zincblende Ge₀.₅Si₀.₅ (F-43m), arsenic substitutional on silicon (As_Si), with the pure elements as reservoirs
functional: r2SCAN with HSE06 band edges
remark: not checked against measurements
formation energy with the Fermi level at midgap: 0.34 eV
stable charge state q at midgap EF: 1 e

indium nitride (InN), arsenic substitutional on nitrogen (As_N), with the pure elements as reservoirs
functional: rev-vdW-DF2 with HSE06 band edges
remark: an unsure finite-size correction; not converged with the cell's size; not checked against measurements
formation energy with the Fermi level at midgap: 1.22 eV
stable charge state q at midgap EF: 1 e

1T-HfS2 (P-3m1), interstitial As, with the pure elements as reservoirs
functional: HSE
remark: a lower state may be missing; the guest may have taken a host atom's site; not converged with the cell's size; not checked against measurements
formation energy with the Fermi level at midgap: 1.44 eV
stable charge state q at midgap EF: 3 e
defect formation energy ΔHD,q (q = +3, EF = EV): -1.31 eV

tetragonal zirconia, lanthanum substitutional on zirconium (La_Zr), with the pure elements as reservoirs
functional: r2SCAN with HSE06 band edges
remark: not checked against measurements
formation energy with the Fermi level at midgap: 1.72 eV
stable charge state q at midgap EF: -1 e

ordered In₀.₁₂₅Al₀.₈₇₅N (Cm), calcium substitutional on aluminum (Ca_Al), an ordered alloy, on the 2a site with 4 N neighbours at a mean 1.91 Å, with the pure elements as reservoirs
functional: rev-vdW-DF2 with HSE06 band edges
remark: not converged with the cell's size; not checked against measurements
formation energy with the Fermi level at midgap: 2.66 eV
stable charge state q at midgap EF: -1 e

HfO2 (P42/nmc), As on O's site, with the pure elements as reservoirs
functional: rev-vdW-DF2 with HSE06 band edges
remark: not checked against measurements
formation energy with the Fermi level at midgap: 8.35 eV
stable charge state q at midgap EF: 5 e

3C-SiC (F-43m), Re on C's site, with the pure elements as reservoirs
functional: HSE
remark: a hybrid suits this metal reservoir poorly; not checked against measurements
formation energy with the Fermi level at midgap: 7.22 eV
stable charge state q at midgap EF: 1 e
defect formation energy ΔHD,q (q = +3, EF = EV): 5.16 eV
defect formation energy ΔHD,q (q = +2, EF = EV): 5.38 eV
defect formation energy ΔHD,q (q = +1, EF = EV): 6.11 eV
defect formation energy ΔHD,q (q = 0, EF = EV): 7.87 eV

3R-molybdenum disulfide (R3m), lanthanum substitutional on molybdenum (La_Mo), with the pure elements as reservoirs
functional: HSE
remark: a hybrid suits this metal reservoir poorly; not checked against measurements
formation energy with the Fermi level at midgap: 2.09 eV
stable charge state q at midgap EF: -2 e
defect formation energy ΔHD,q (q = -2, EF = EV): 3.42 eV
defect formation energy ΔHD,q (q = -3, EF = EV): 4.50 eV

rhombohedral germanium telluride, fluorine in an interstitial position (Fᵢ), with the pure elements as reservoirs
functional: r2SCAN+rVV10 with HSE06 band edges
remark: a lower state may be missing; not checked against measurements
formation energy with the Fermi level at midgap: -2.17 eV
stable charge state q at midgap EF: -1 e

cubic diamond (carbon), substitutional silicon (Si_C), with the pure elements as reservoirs
functional: rev-vdW-DF2 with HSE06 band edges
remark: not checked against measurements
formation energy with the Fermi level at midgap: 4.36 eV
stable charge state q at midgap EF: 0.00 e

2H-tungsten diselenide, carbon in an interstitial position (Cᵢ), with the pure elements as reservoirs
functional: r2SCAN+rVV10 with HSE06 band edges
remark: a lower state may be missing; not checked against measurements
formation energy with the Fermi level at midgap: 3.51 eV
stable charge state q at midgap EF: -1 e

LiNbO3-type lithium tantalate, nitrogen substitutional on oxygen (N_O), with the pure elements as reservoirs
functional: r2SCAN with HSE06 band edges
remark: not checked against measurements
formation energy with the Fermi level at midgap: 4.79 eV
stable charge state q at midgap EF: -1 e